First-principles data

Calculations on the etch step (*O)Si(OH)3 + H2O(g) + H2O(g) → *OH + H2O(g) + Si(OH)4(g) (H2O breaking the last Si-O back bond, with a second H2O as the proton's relay; once the site has reacted with 2 H2O) on amorphous SiO2 with 1.4 free OH per nm² (at the Si that starts bonded to O at 1.62, O at 1.62, O at 1.63 and O at 1.64 Å, whose 1.64 Å bond breaks, 1.45 nm² cell) with r2SCAN+rVV10 (remark: one patch of a glass that a learned potential made; one site of one small amorphous model; the surface is metastable, as it has a lower form) yield a highest occupied energy level of the slab relative to vacuum after the reaction step and removal of any gaseous product of -7.43 eV, a position of the slab's lowest empty electronic level after the step and loss of any gaseous product (vacuum level set to zero) of -1.77 eV and a change in outward dipole moment per cell after the reaction step and removal of any gaseous product, relative to the surface before the step of 0.49 e Å.